First-principles data

N3ZnZr6 (space group P2_1/m); derived from VASP (r²SCAN) and from the RPA on formation and cohesion (on r²SCAN's orbitals); absolute difference between the RPA and DFT formation energies: 0.079 eV per atom
AlHfNi (space group P-62m); derived from VASP (r²SCAN) and from the RPA on formation and cohesion (on r²SCAN's orbitals); absolute difference between the RPA and DFT formation energies: 0.071 eV per atom
fcc La (space group Fm-3m); derived from VASP (r²SCAN) and from the RPA on formation and cohesion (on r²SCAN's orbitals); absolute difference between the RPA and DFT formation energies: 0.012 eV per atom
GaN2Ti3 (space group P6_3/mmc); derived from our DFT code (r²SCAN) and from the RPA on formation and cohesion (on r²SCAN's orbitals); absolute difference between the RPA and DFT formation energies: 0.123 eV per atom
Au5GePd6 (space group Immm); derived from our DFT code (r²SCAN) and from the RPA on formation and cohesion (on r²SCAN's orbitals); absolute difference between the RPA and DFT formation energies: 0.001 eV per atom
rock-salt HfC (space group Fm-3m); derived from VASP (r²SCAN) and from the RPA on formation and cohesion (on r²SCAN's orbitals); absolute difference between the RPA and DFT formation energies: 0.057 eV per atom
tetragonal MoSi2; derived from our DFT code (r²SCAN) and from the RPA on formation and cohesion (on r²SCAN's orbitals); absolute difference between the RPA and DFT formation energies: 0.031 eV per atom
O3Sc2 (space group R-3c); derived from our DFT code (r²SCAN) and from the RPA on formation and cohesion (on r²SCAN's orbitals); absolute difference between the RPA and DFT formation energies: 0.02 eV per atom
Sc4CS3 (space group I4/mmm); derived from ABINIT (r²SCAN) and from the RPA on formation and cohesion (on r²SCAN's orbitals); absolute difference between the RPA and DFT formation energies: 0.044 eV per atom
Ag2Ta (space group P6/mmm); derived from VASP (r²SCAN) and from the RPA on formation and cohesion (on r²SCAN's orbitals); absolute difference between the RPA and DFT formation energies: 0.005 eV per atom
NiSSc2 (space group Cmcm); derived from ABINIT (r²SCAN) and from the RPA on formation and cohesion (on r²SCAN's orbitals); absolute difference between the RPA and DFT formation energies: 0.037 eV per atom
Cu8HfMg3 (space group P3m1); derived from VASP (r²SCAN) and from the RPA on formation and cohesion (on r²SCAN's orbitals); absolute difference between the RPA and DFT formation energies: 0.01 eV per atom
SSb2Sc3 (space group P-3m1); derived from ABINIT (r²SCAN) and from the RPA on formation and cohesion (on r²SCAN's orbitals); absolute difference between the RPA and DFT formation energies: 0.062 eV per atom